GaGe2Bi, (110) film, thickness ≈ 8 Å by hybrid DFT (HSE06) (remark: doubtful: this k-mesh is coarse for a metal) → work function Φ 4.31 eV
Mo3Pt2N in P4_132, cubic, (001) surface, thickness t = 8.5 Å by DFT-PBEsol → work function Φ 4.70 eV